The Ca_Zn^{0} defect in CaZnGa3 [I-4m2, no. 119] (calculated in a cell of 25 atoms) was studied in HSE06 hybrid DFT, where its density of states within about 0.4 eV of the Fermi level equals 0.192 states/eV per atom.
The V_Ti^{0} defect (next to 8 Ti) in Ti3In [Fm-3m, no. 225] (calculated in a cell of 32 atoms) was studied in r2SCAN+rVV10, where its density of states within about 0.4 eV of the Fermi level equals 0.860 states/eV per atom, its spin polarisation near the Fermi level equals -14.04 %, its net spin moment of the cell equals 14.39 μB and its largest spin moment on one atom equals 1.592 μB.
The O_i^{0} defect in Sr2Au2Al [Fdd2, no. 43] (calculated in a cell of 30 atoms) was studied in DFT (PBEsol), where its density of states within about 0.4 eV of the Fermi level equals 0.516 states/eV per atom.
The V_C^{0} defect (next to 2 Si and 2 Ta) in TaSiC2 [P-4m2, no. 115] (calculated in a cell of 32 atoms) was studied in rev-vdW-DF2, where its density of states within about 0.4 eV of the Fermi level equals 0.332 states/eV per atom.
Within HSE06 hybrid DFT, TiCoNiZn [F-43m, no. 216] is found to have a density of states within about 0.4 eV of the Fermi level of 0.575 states/eV per atom.
Within DFT-LDA, the Cu_Pt^{0} defect in Pt2CuGa [I4/mmm, no. 139] (calculated in a cell of 32 atoms) is found to have a density of states within about 0.4 eV of the Fermi level of 0.258 states/eV per atom.
The Pt_Fe defect in Hf3Fe2Cu [P4/mmm, no. 123] (1-in-8 replacement) was studied in v2-sregTM, where its density of states within about 0.4 eV of the Fermi level equals 0.682 states/eV per atom and its spin polarisation near the Fermi level equals 16.20 %.
The Pd_i^{0} defect in PdTl2F5 [P4/mmm, no. 123] (calculated in a cell of 32 atoms) was studied in r2SCAN meta-GGA, where its density of states within about 0.4 eV of the Fermi level equals 0.204 states/eV per atom.
A neutral Ta-on-Fe antisite in Ta2Fe3Co [R-3m] (24-atom cell) was studied in HSE06 hybrid DFT, where its density of states within about 0.4 eV of the Fermi level equals 0.552 states/eV per atom, its spin polarisation near the Fermi level equals 46.88 %, its net spin moment of the cell equals 38.66 μB and its largest spin moment on one atom equals 3.100 μB.
Within HSE06 hybrid DFT, the In_Zn defect in Ba3Pd4Zn4 [I-42m, no. 121] (1-in-12 replacement) is found to have a density of states within about 0.4 eV of the Fermi level of 0.460 states/eV per atom.
The H_i^{0} defect in La2Pd3AlSi4 [P-4m2, no. 115] (calculated in a cell of 40 atoms) was studied in HSE06 hybrid DFT, where its density of states within about 0.4 eV of the Fermi level equals 0.258 states/eV per atom.
Within AM05, a neutral Te interstitial in Ag5BiTe6 [C2/m] (36-atom cell) is found to have a density of states within about 0.4 eV of the Fermi level of 0.472 states/eV per atom.
Within HSE06 hybrid DFT, the Sc_Ta defect (site 1 of 2) in Ta3Mo13 [Amm2, no. 38] (1-in-6 replacement) is found to have a density of states within about 0.4 eV of the Fermi level of 0.420 states/eV per atom.
A neutral Ni vacancy in NiAl7 [Fm-3m] (64-atom cell) was studied in DFT (PBEsol) (remark: doubtful), where its density of states within about 0.4 eV of the Fermi level equals 0.453 states/eV per atom.
Within r2SCAN meta-GGA, Ba3Pd2Ag7 [C2/m] is found to have a density of states within about 0.4 eV of the Fermi level of 0.440 states/eV per atom.
Within TASK, the I_S defect in NbS [P-3m1, no. 164] (1-in-18 replacement) is found to have a density of states within about 0.4 eV of the Fermi level of 0.579 states/eV per atom.
The Cd_W defect in MnP-type WP [Pnma, no. 62] (1-in-16 replacement) was studied in HSE06 hybrid DFT, where its density of states within about 0.4 eV of the Fermi level equals 0.323 states/eV per atom.
BaEuFe2O5 [P4/mmm, no. 123] was studied in r2SCAN meta-GGA (remark: not the ground state), where its density of states within about 0.4 eV of the Fermi level equals 0.429 states/eV per atom, its spin polarisation near the Fermi level equals 1.38 % and its largest spin moment on one atom equals 6.319 μB.
Within M11-L, NbMnIrAl [F-43m] (remark: doubtful: the average over energy may be far from the value at the Fermi level itself, and can even change the other way) is found to have a density of states within about 0.4 eV of the Fermi level of 0.107 states/eV per atom.
Within vdW-DF-cx, Pt4SSe7 [P3m1] is found to have a density of states within about 0.4 eV of the Fermi level of 0.215 states/eV per atom.
Within DFT-LDA, the Ti_Mo defect in MoNi5 [F-43m, no. 216] (1-in-4 replacement) is found to have a density of states within about 0.4 eV of the Fermi level of 0.950 states/eV per atom.
Within HSE06 hybrid DFT, the V_La^{0} defect (site 3 of 3) in La3Ti4O12 [Amm2, no. 38] (calculated in a cell of 38 atoms) is found to have a density of states within about 0.4 eV of the Fermi level of 0.356 states/eV per atom.
Within r2SCAN meta-GGA, Cr2NiB2 [P4/mbm, no. 127] is found to have a density of states within about 0.4 eV of the Fermi level of 0.682 states/eV per atom.
W3MoGe4Si4 [P4mm, no. 99] was studied in OFR2, where its density of states within about 0.4 eV of the Fermi level equals 0.187 states/eV per atom.
The Sn_Al defect in Mo3Co3Al2 [R32, no. 155] (1-in-8 replacement) was studied in DFT (PBEsol), where its density of states within about 0.4 eV of the Fermi level equals 0.909 states/eV per atom.
CaLa2CBi [P4/mmm, no. 123] was studied in r2SCAN meta-GGA, where its density of states within about 0.4 eV of the Fermi level equals 0.483 states/eV per atom.
Within r2SCAN meta-GGA, Ge substituting for Al in Ca2PdAl3 [R-3m] (1 in 12) is found to have a density of states within about 0.4 eV of the Fermi level of 0.435 states/eV per atom.
Within DFT (PBEsol), a neutral Pd interstitial in YPd8Ga4 [C2/m] (26-atom cell) is found to have a density of states within about 0.4 eV of the Fermi level of 0.384 states/eV per atom.
The O_i^{0} defect in MnCoNi6 [C2/m, no. 12] (calculated in a cell of 32 atoms) was studied in DFT (PBEsol), where its density of states within about 0.4 eV of the Fermi level equals 1.319 states/eV per atom, its spin polarisation near the Fermi level equals -32.64 %, its net spin moment of the cell equals 31.94 μB and its largest spin moment on one atom equals 2.990 μB.
Within r2SCAN meta-GGA, SnGe5 [P21/m] is found to have a density of states within about 0.4 eV of the Fermi level of 0.043 states/eV per atom.
Within r2SCAN+SOC, Sc substituting for Ta (14-fold site) in Ta8V [I4/mmm] (1 in 24) is found to have a density of states within about 0.4 eV of the Fermi level of 1.367 states/eV per atom.
The Ni_Co defect in V6RuCo [Pm-3, no. 200] (1-in-4 replacement) was studied in r2SCAN+rVV10, where its density of states within about 0.4 eV of the Fermi level equals 0.846 states/eV per atom.